SG4 predicts that a Bi<sub>Si</sub> center in Ir<sub>3</sub>Si (space group No. 140) (with 25% bismuth) (remark: doubtful: the average over energy may be far from the value at the Fermi level itself, and can even change the other way) has a mean density of states in a window of roughly ±0.4 eV centred on E<sub>F</sub> of 0.566 states/eV per atom.

PBEsol+D3(BJ) gives the (100) surface of AgIBr2 (space group C2/m) (3.7 Å film) a VBM depth below vacuum of 5.44 eV.